First-principles data

We ran r2SCAN meta-GGA on rhombohedral Na4CeIn3S8 (R-3m, #166) and found that its occupation n_3p per S atom is 4.8 and its centre of gravity of the occupied S 3p states with respect to the Fermi energy is -3.52 eV. We ran r2SCAN meta-GGA on tetragonal Sc4Co4Ge7 (I4/mmm, #139) and found that its occupation n_3d per Sc atom is 2.0, its centre of gravity of the occupied Sc 3d states with respect to the Fermi energy is -2.05 eV, its occupation n_3d per Co atom is 8.0, its centre of gravity of the occupied Co 3d states with respect to the Fermi energy is -1.92 eV, its occupation n_4s per Ge atom is 1.4 and its centre of gravity of the occupied Ge 4s states with respect to the Fermi energy is -8.98 eV.